DFT results

When the gas-phase ion-pair dissociation e⁻ + VOBr2 → VOBr⁺ + Br⁻ + e⁻ is calculated with r²SCAN-D4//ωB97X-D3(BJ) (remark: not checked against measurements), the minimum energy thermochemically required for the reaction at 0 K is 8.88 eV.

We ran scalar-relativistic r²SCAN on an isolated neutral Sb–Tl atom pair (most stable electronic state found within the spin-unrestricted approach) and found that its ⟨S²⟩ at 0.4 Å is 2.01, its ⟨S²⟩ at 0.45 Å is 2.01, its ⟨S²⟩ at 0.5 Å is 1.00, its ⟨S²⟩ at 0.6 Å is 6.01, its ⟨S²⟩ at 0.7 Å is 2.01 and its ⟨S²⟩ at 0.8 Å is 2.01.